Computed values

Q: What does MACE-MPA-0 (machine-learned potential) give for NpSi2 (C2/c) (+3.6% uniaxial strain along [010])?
A: The energy relative to the unstrained structure is 12.21 meV per atom and the applied uniaxial stress (σ > 0 for tension) is 5.704 GPa.

Task: estimate the LDA result for orthorhombic C2Cl4N3P (Cmcm, No. 63) (under biaxial strain of +1.5% in the (010) plane).
Answer: energy relative to the unstrained structure 0.645 meV per atom and mean in-plane normal stress in the tension-positive convention 0.357 GPa